Calculations on an O atom (bonded to 3 Al at 1.77 to 1.83 Å; 2.3 Å from the defect's centre; 3.7 Å into the amorphous Al2O3 from the interface) at an O vacancy (charge 0; 3.1 Å into the amorphous Al2O3 from the interface) in a stack of all-amorphous HfO<sub>2</sub>-on-Al<sub>2</sub>O<sub>3</sub> stack with PBEsol ΔSCF on HSE06 geometries (remark: atoms' shifts narrowly missed their lab check; one small model of the interface) yield an O 1s CLS vs. mean BE inside defect-free a-Al<sub>2</sub>O<sub>3</sub> of 0.14 eV, an O 1s core-level shift in the initial-state approximation, relative to the average for atoms inside the amorphous Al<sub>2</sub>O<sub>3</sub> in the absence of the defect of 0.08 eV and a final-state term in ΔE<sub>B</sub>(O 1s), taking the interior mean of the defect-free amorphous Al<sub>2</sub>O<sub>3</sub> as zero of 0.06 eV.
Calculations on an O atom (bonded to 1 H at 1.01 Å and 2 Ge at 1.89 to 1.98 Å; bonded to the added H; 0.6 Å into the amorphous GeO2 from the interface) at interstitial H (charge +1; 1.0 Å into the amorphous GeO2 from the interface) in a stack of Ge(001)–GeO<sub>2</sub> interface with HSE06 ΔSCF (remark: atoms' shifts narrowly missed their lab check; one small model of the interface) yield an O 1s CLS vs. mean BE inside defect-free a-GeO<sub>2</sub> of 1.60 eV.
With PBEsol ΔSCF on r2SCAN geometries, we obtain for antisite Si on the Hf sublattice next to a H interstitial in hafnon (hafnium orthosilicate) (charge +1, atom: O with 2 Si at 1.67 to 1.69 Å and 1 Hf at 2.19 Å, 1.7 Å from the defect) (remark: such values missed their lab check) an E<sub>B</sub>(O 1s) − E<sub>B</sub>(O 1s, perfect crystal) of 1.74 eV.
Calculations on an O atom (neighbours Ga at 1.82 Å (which has 3 O), Ga at 1.86 Å (5 O), Zn at 2.02 Å (5 O); 2.86 Å from the defect) at interstitial H (charge -1; as H on metal; nearest metals Ga at 1.6 Å, Zn at 1.8 Å, Ga at 2.8 Å, Ga at 2.9 Å and In at 3.1 Å) in a-InGaZnO (In:Ga:Zn = 1:4:1) with LAK ΔSCF on r2SCAN geometries (remark: not checked against measurements; a learned potential made the glass; usually not the lowest form at this charge; includes a lasting rearrangement of the glass; without the cell's charged background, about 0.2 eV higher per unit of positive charge) yield an oxygen 1s core-level binding energy minus its mean value in the film without defects of -0.57 eV.
Calculations on an O atom (neighbours Ga at 1.96 Å (which has 5 O), In at 2.22 Å (4 O), In at 2.25 Å (6 O), In at 2.27 Å (5 O); 2.55 Å from the defect) at an O vacancy holding one H (charge -1; as H on metal; the missing O was bonded to 3 In and 1 Ga; nearest metals In at 2.1 Å, In at 2.2 Å, Ga at 2.5 Å, In at 2.7 Å and In at 3.6 Å) in indium gallium oxide (amorphous, 3 In per 1 Ga) with LAK ΔSCF on r2SCAN geometries (remark: not checked against measurements; a learned potential made the glass; it may ionize in a larger cell; metals trap two of the electrons, and in HSE06 such forms are almost never as stable as charge +1; without the cell's charged background, about 0.2 eV higher per unit of positive charge) yield an oxygen 1s core-level binding energy minus its mean value in the film without defects of 0.42 eV.
With LAK ΔSCF on r2SCAN geometries, we obtain for an O atom (neighbours Ga at 1.82 Å (which has 4 O), Zn at 1.95 Å (5 O), Zn at 2.06 Å (4 O), In at 2.14 Å (6 O)) in a-InGaZnO (In:Ga:Zn = 2:1:3) (pristine, quenched model 5) (remark: not checked against measurements; a learned potential made the glass) an oxygen 1s core-level binding energy minus its mean value in the film without defects of 0.26 eV.
Calculations on an O atom (in Cl2MoO2; bonded to Mo) of reacted MoO2Cl2 (turned into Cl3MoO2 (with Cl from the slab, on Si)) on Si0.5Ge0.5(100)-(2×1), with one Cl on each dimer atom (coverage 0.82 per nm²) with HSE06 ΔSCF on r2SCAN+rVV10 geometries (remark: not checked against measurements; one random arrangement of the alloy; other products may be lower; less sure, as electrons probably drifted into a level that the hole pulls down) yield a chemical shift ΔE<sub>b</sub> of the oxygen 1s binding energy relative to oxygen bonded to molybdenum in MoO<sub>2</sub>Cl<sub>2</sub> vapour of -1.36 eV.
Calculations on an O atom (neighbours Ga at 1.84 Å (which has 5 O), Ga at 1.85 Å (4 O), In at 2.15 Å (6 O)) in indium gallium oxide (amorphous, 1 In per 2 Ga) (pristine, quenched model 7) with LAK ΔSCF on r2SCAN geometries (remark: not checked against measurements; a learned potential made the glass) yield an oxygen 1s core-level binding energy minus its mean value in the film without defects of -0.06 eV.